Simulation summary

monoclinic HfO₂, Lu replacing Hf (Lu_Hf), charge +1, spin 1, about C1 symmetry, nucleus: Lu with 7 O at 2.15 to 2.35 Å, part of the defect, 2.35 Å from the atom with the most spin by hybrid DFT (HSE06) (remark: a lower, rearranged state exists; the isotropic part lacks core polarization) → isotropic ¹⁷⁵Lu hyperfine coupling a -19.6 MHz, anisotropic ¹⁷⁵Lu hyperfine constant b (A∥ = a + 2b) 2.37 MHz